Simulation summary

crystal, symmetry, functional, theoretical energy gap [eV]
NbPtMo2Se8, Pmm2, HSE06+D3(BJ), 0.00
Rb2TeO2F4, I4/m, HSE06, 5.34